CsF2O5TaW [Cm] was studied in hybrid DFT (HSE06), where its calculated Eg equals 4.06 eV.
Within DFT (PBEsol), CN3Ta4 [P63/mmc] is found to have a mass density of 15.09 g cm⁻³, a decomposition energy ΔEd (compound minus competing phases) of 32 meV/atom and a total DOS at the Fermi energy of 0.22 per eV per atom.
Within r2SCAN+rVV10, a neutral Cu vacancy in CuIn3Se5 [Pm] is found to have a vacancy-induced change in total magnetic moment of 0.00 μB.
The (110) surface of NaCu4Cd2ZnGa4 [P4/mbm] was studied in DFT (r2SCAN), where its surface energy γ equals 0.85 J/m2.
Hf23O64PaScSi7 [P1] was studied in DFT (r2SCAN), where its net magnetization equals 0.00 Bohr magnetons per atom.
Within r2SCAN+rVV10, TiVO4 [P21/m] (remark: the magnetic order is undecided) is found to have a largest atom-resolved magnetic moment of 0.77 μB, a volume magnetization μ0M of 0.18 T and a lowest energy among non-FM spin configurations, referenced to FM of 0.0 meV per magnetic atom.
Within r2SCAN+rVV10, Al2As4CdSi [I-4] is found to have a mean atomic volume of 23.2 Å^3/atom.
Within DFT (r2SCAN), AlMoSc [Pnma] is found to have a formation energy per atom of -0.22 eV atom⁻¹.
AuRuV2 [P4/nmm] was studied in DFT (r2SCAN), where its B0 equals 182 GPa.
Within DFT (r2SCAN), Al3S4Cl [C2] is found to have a mass density of 2.24 g cm⁻³, a decomposition energy ΔEd (compound minus competing phases) of 58 meV/atom and a cohesive energy of 4.27 eV atom⁻¹.
a (001)-oriented HgIr2Se4 surface [P2/m] was studied in DFT (r2SCAN), where its E_vac − EF equals 5.26 eV.
V_N^0 in CuGe19N40SnZn19 [P1] was studied in DFT (r2SCAN), where its vacancy-induced change in total magnetic moment equals -1 μB.